Simulation summary

Task: estimate the PET-OMAD-S (machine-learned potential) result for the C_i^{0} defect in TiNb3Hf3C7 (Cm) (42-atom supercell, referenced to the pure elements).
Answer: defect formation enthalpy ΔHf 2.88 eV

Task: estimate the r2SCAN result for the v_La^{0} defect (3-fold site) in La8SiSb5 (I-4) (28-atom supercell, referenced to the pure elements).
Answer: defect formation enthalpy ΔHf 1.95 eV